Calculated properties

When Li2CuO2 (Immm) is measured, the density is 3.68 g/cm³ (single crystal, X-ray diffraction).
Q: What does r2SCAN+rVV10 give for dilithium cuprate (space group P2₁/c)?
A: The calculated density is 4.25 g/cm3, the energy above the convex hull of competing phases is 143 meV/atom and the cohesive energy (E_coh) is 4.04 eV per atom.

Q: What does r²SCAN give for AlGaO₃ (space group R3̄)?
A: The calculated density is 5.30 g/cm3 and the cohesive energy (E_coh) is 5.68 eV per atom.

Task: estimate the r2SCAN+rVV10 result for KCuZrS3 (space group Cmcm).
Answer: calculated density 3.80 g/cm3 and cohesive energy (E_coh) 4.88 eV per atom

Task: estimate the r²SCAN result for Be₂CoO₃ (space group Cc).
Answer: calculated density 4.22 g/cm3 and cohesive energy (E_coh) 5.75 eV per atom

Q: What does r2SCAN+rVV10 give for AsISe (space group C2)?
A: The calculated density is 5.18 g/cm3, the energy above the convex hull of competing phases is -19 meV/atom and the cohesive energy (E_coh) is 2.59 eV per atom.

Task: estimate the r2SCAN+U result for O₄UY (space group I4₁/amd).
Answer: calculated density 8.51 g/cm3 and energy above the convex hull of competing phases 29 meV/atom

Q: What does GGA-PBE give for K2Zn3S4 (space group Ibam)?
A: The calculated density is 3.14 g/cm3 and the cohesive energy (E_coh) is 2.89 eV per atom.

Q: What does r2SCAN+U give for F₆FeSi (space group P1̄)?
A: The calculated density is 3.59 g/cm3 and the energy above the convex hull of competing phases is -34 meV/atom.

As measured, Li2Se3Sn (monoclinic) has a density of 4.078 g/cm³ (single crystal, calculated from X-ray cell).
Task: estimate the r2SCAN+rVV10 result for Li₂Se₃Sn (space group Cc).
Answer: calculated density 4.05 g/cm3, energy above the convex hull of competing phases -7 meV/atom and cohesive energy (E_coh) 3.42 eV per atom

Q: What does r²SCAN give for Ag₄GdMg₅ (space group C2/m)?
A: The calculated density is 5.85 g/cm3, the energy above the convex hull of competing phases is 47 meV/atom, the cohesive energy (E_coh) is 2.57 eV per atom and the electronic density of states at the Fermi level N(E_F) is 0.44 per eV per atom.

Task: estimate the r2SCAN+U result for double perovskite CoMnNd₂O₆.
Answer: calculated density 7.13 g/cm3 and energy above the convex hull of competing phases -68 meV/atom

Task: estimate the r2SCAN+U result for Ag₃Co₂F₇ (space group P1̄).
Answer: calculated density 5.96 g/cm3 and energy above the convex hull of competing phases 26 meV/atom

Q: What does GGA-PBE give for LiBeN (space group P21/c)?
A: The calculated density is 2.06 g/cm3, the energy above the convex hull of competing phases is 47 meV/atom and the cohesive energy (E_coh) is 4.36 eV per atom.

Q: What does GGA-PBE give for MoRe₃Zr₂ (space group P6₃/mmc)?
A: The calculated density is 13.01 g/cm3, the energy above the convex hull of competing phases is 5 meV/atom, the cohesive energy (E_coh) is 7.34 eV per atom and the electronic density of states at the Fermi level N(E_F) is 0.99 per eV per atom.

Q: What does r2SCAN+rVV10 give for PdSeCl (space group P-1)?
A: The calculated density is 5.55 g/cm3, the energy above the convex hull of competing phases is 78 meV/atom and the cohesive energy (E_coh) is 3.30 eV per atom.

Q: What does r2SCAN+D4 give for AlAsCl₇Li (space group P6₃mc)?
A: The calculated density is 2.21 g/cm3 and the energy above the convex hull of competing phases is 48 meV/atom.

Task: estimate the r2SCAN+rVV10 result for Cs2Hg3S4 (space group Ibam).
Answer: calculated density 6.33 g/cm3, energy above the convex hull of competing phases -49 meV/atom and cohesive energy (E_coh) 2.54 eV per atom

Q: What does r2SCAN+rVV10 give for nickel cyanamide (space group P6₃/mmc)?
A: The calculated density is 4.24 g/cm3, the energy above the convex hull of competing phases is 26 meV/atom and the cohesive energy (E_coh) is 5.55 eV per atom.

Measurements on SrMoO4 (I41/a) find a density of 4.662 g/cm³ (298 K).
Q: What does r²SCAN give for strontium molybdate(VI) (space group P4̄)?
A: The calculated density is 4.56 g/cm3, the energy above the convex hull of competing phases is 33 meV/atom and the cohesive energy (E_coh) is 5.87 eV per atom.

Task: estimate the r2SCAN+U result for Na2Ni3(PO4)2(OH)2 (space group C2/m).
Answer: calculated density 3.82 g/cm3 and energy above the convex hull of competing phases -16 meV/atom

Task: estimate the r²SCAN result for Bi₂O₄SeTh (space group P4/mmm).
Answer: calculated density 9.50 g/cm3, energy above the convex hull of competing phases 34 meV/atom and cohesive energy (E_coh) 5.22 eV per atom

Task: estimate the r²SCAN result for La₂Sn₃Sr₃ (space group P6₃/mcm).
Answer: calculated density 4.99 g/cm3, energy above the convex hull of competing phases 47 meV/atom, cohesive energy (E_coh) 3.66 eV per atom and electronic density of states at the Fermi level N(E_F) 0.14 per eV per atom

Task: estimate the r2SCAN+U result for Fe₂La₂O₇Sr (space group I4mm).
Answer: calculated density 6.29 g/cm3 and energy above the convex hull of competing phases 24 meV/atom

Q: What does r²SCAN give for Ni5Be4B (space group P4/mmm)?
A: The calculated density is 6.65 g/cm3, the energy above the convex hull of competing phases is 50 meV/atom, the cohesive energy (E_coh) is 4.83 eV per atom and the electronic density of states at the Fermi level N(E_F) is 0.36 per eV per atom.